* BaB2ZrS3O3 (P1, triclinic): N12 (remark: doubtful) directionally averaged hole effective mass (harmonic mean) 3.325 m_0
* intermetallic Rb2Pt (Fm-3m, cubic): TASK (remark: doubtful) directionally averaged hole effective mass (harmonic mean) 7.831 m_0
* LaLuS3 (lanthanum lutetium sulfide) (Cmcm, orthorhombic): GGA-PBEsol directionally averaged hole effective mass (harmonic mean) 0.517 m_0, isotropic shear modulus μ (Hill approximation) 39.23 GPa, polycrystalline Young's modulus (Hill) 101.3 GPa, Poisson's ratio (Voigt–Reuss–Hill average) 0.291, longitudinal sound velocity vl (polycrystalline) 4.713 km/s
* Ag3NaBr3I (Cm, monoclinic): GGA-PBEsol directionally averaged hole effective mass (harmonic mean) 0.708 m_0, isotropic shear modulus μ (Hill approximation) 3.48 GPa, polycrystalline Young's modulus (Hill) 9.75 GPa, frequency of the highest optical mode at Γ in the computed cell 173.2 cm-1, formation energy referenced to the I-42m phases of Ag4Br3I and Na4Br3I -3.216 meV/atom, Poisson's ratio (Voigt–Reuss–Hill average) 0.401
* Sc2AlN3 (scandium aluminum nitride) (P2_1/m, monoclinic): r²SCAN directionally averaged hole effective mass (harmonic mean) 0.432 m_0, isotropic shear modulus μ (Hill approximation) 157.7 GPa, polycrystalline Young's modulus (Hill) 383.3 GPa, Poisson's ratio (Voigt–Reuss–Hill average) 0.215, longitudinal sound velocity vl (polycrystalline) 10.15 km/s
* Al2BAs2Sb (Imm2, orthorhombic): LDA directionally averaged hole effective mass (harmonic mean) 0.221 m_0
* CsRbAgSb (cesium rubidium silver antimonide) (Ama2, orthorhombic): TASK directionally averaged hole effective mass (harmonic mean) 2.527 m_0
* Rb2HfClBr5 (I4mm): r²SCAN (remark: doubtful) directionally averaged hole effective mass (harmonic mean) 1.163 m_0
* Hf2TiS4Se2 (P-3m1, trigonal): r²SCAN+rVV10 (remark: doubtful: the gap is so narrow that the bands may be inverted) directionally averaged hole effective mass (harmonic mean) 0.313 m_0
* ordered BeSiP1.5Sb0.5 (C2, monoclinic): PBEsol+SOC directionally averaged hole effective mass (harmonic mean) 0.254 m_0, frequency of the highest optical mode at Γ in the computed cell 592.1 cm-1
* Mg2Hg2S3Se (P3m1): GLLB-SC directionally averaged hole effective mass (harmonic mean) 0.356 m_0
* ordered InAs0.8Sb0.2 (I-4m2, tetragonal): rMGGAC directionally averaged hole effective mass (harmonic mean) 0.162 m_0
* BaLiN (barium lithium nitride) (I4mm, tetragonal): GGA-PBEsol directionally averaged hole effective mass (harmonic mean) 0.700 m_0
* AlAsO4 (I41/amd): vdW-DF-cx directionally averaged hole effective mass (harmonic mean) 1.687 m_0
* ordered Cd0.75Zn0.25Te0.75S0.25 (Pmm2, orthorhombic): rSCAN directionally averaged hole effective mass (harmonic mean) 0.489 m_0
* ordered Na0.5Rb0.5BiTe2 (C2, monoclinic): r²SCAN directionally averaged hole effective mass (harmonic mean) 2.027 m_0
* CdSrBaB2O6 (Cm, monoclinic): HISS (remark: doubtful) directionally averaged hole effective mass (harmonic mean) 1.318 m_0
* ordered La2Se0.75S2.25 (Pm, monoclinic): GGA-PBEsol directionally averaged hole effective mass (harmonic mean) 0.539 m_0, isotropic shear modulus μ (Hill approximation) 36.19 GPa, polycrystalline Young's modulus (Hill) 93.46 GPa, frequency of the highest optical mode at Γ in the computed cell 292.7 cm-1, formation energy referenced to the Pnma phases of La2S3 and La2Se3 3.399 meV/atom, Poisson's ratio (Voigt–Reuss–Hill average) 0.291
* Zn2BeHgS2Se2 (P2, monoclinic): GGA-PBEsol directionally averaged hole effective mass (harmonic mean) 0.261 m_0, isotropic shear modulus μ (Hill approximation) 29.18 GPa, polycrystalline Young's modulus (Hill) 76.91 GPa, frequency of the highest optical mode at Γ in the computed cell 478.6 cm-1, formation energy referenced to the Cmm2 phases of HgZn3S2Se2 and HgBe3S2Se2 0.486 meV/atom, Poisson's ratio (Voigt–Reuss–Hill average) 0.318
* LiGaSe2 (lithium gallium diselenide) (I-42d, tetragonal): WC directionally averaged hole effective mass (harmonic mean) 0.432 m_0
* BaMoO4 (I41/amd): r²SCAN (remark: doubtful) directionally averaged hole effective mass (harmonic mean) 2.738 m_0
* Ba3Bi2 (R-3): mBEEF (remark: doubtful: the gap is so narrow that the bands may be inverted) directionally averaged hole effective mass (harmonic mean) 0.130 m_0
* CaNaCO3F (P-6m2, hexagonal): r²SCAN (remark: doubtful) directionally averaged hole effective mass (harmonic mean) 1.430 m_0
* Fr2AsOCl5 (I4mm, tetragonal): GGA-PBEsol (remark: doubtful) directionally averaged hole effective mass (harmonic mean) 7.802 m_0